crystal; system; theory; result
the product complex of the gas-phase reaction Ru(cyclo[CHCHCHCHN])(EtCp) + Si(OH)3(Si(OH)3) → Ru(Si(OH)3)(EtCp) + Si(OH)3(cyclo[NCHCHCHCH]); "singlet; second reactant: a molecular model of an oxygen vacancy, which is an Si-Si bond; surface modeled: silica"; ωB97X-D3(BJ); "Si-N distance (bond that the reaction forms) 1.77 Å; Si-N Mayer bond order (bond that the reaction forms) 0.90"
saddle point for breaking the Si-N bond of the Si(CH₃)₃-NHSiH₃ cluster (SiCN model) by the H₂F₃⁻ anion in water; "3 further explicit waters, etchant at 1 mol/L, direct path with no adduct; at this point: Si-F forms, Si-N breaks and H transfer"; B3LYP-D4/C-PCM; "Si-N distance (bond to the leaving group) 1.921 Å; magnitude of the imaginary frequency 85 cm-1; Si-F distance (forming bond) 2.633 Å; angle between the forming bond and the bond to the leaving group 179 degrees"
first intermediate in the aqueous cleavage of the Si-N bond of Si(OSi(OH)3)(OH)2-NHSiH3 (a cluster model of nitride with silica on it) by F⁻ with NH4⁺; "3 further explicit waters, etchant at 1 mol/L, its parts already together, associative path; at this point: adduct"; B3LYP-D4/C-PCM; "Si-N distance (bond to the leaving group) 1.733 Å; Si-F distance (new bond) 1.752 Å; angle between the new bond and the bond to the leaving group 91 degrees"
intermediate of the gas-phase reaction Zr(N(CH3)2)4 + Si(NH2)4 → Zr(N(CH3)2)3(NH2) + Si(NH2)3(N(CH3)2); "singlet, with both the old and the new bonds; second reactant: a molecular model of an amino group; surface modeled: silicon nitride"; ωB97X-D3(BJ); "Si-N distance (bond that the reaction forms) 2.00 Å; Si-N Mayer bond order (bond that the reaction forms) 0.70"
third intermediate in the aqueous cleavage of the Si-N bond of Si(OH)F2-NHSiH3 (a cluster model of silicon nitride) by F⁻ with NH4⁺; "3 further explicit waters, etchant at 1 mol/L, its parts already together, associative path; at this point: adduct"; B3LYP-D4/C-PCM; Si-N distance (bond to the leaving group) 2.061 Å
the intermediate in the aqueous cleavage of the Si-N bond of Si(OH)3-N(CH3)SiH3 (a cluster model of SiCN) by acid hydrolysis with H3O⁺; "3 further explicit waters, etchant at 1 mol/L, associative path; at this point: adduct"; B3LYP-D4/C-PCM; Si-N distance (bond to the leaving group) 1.951 Å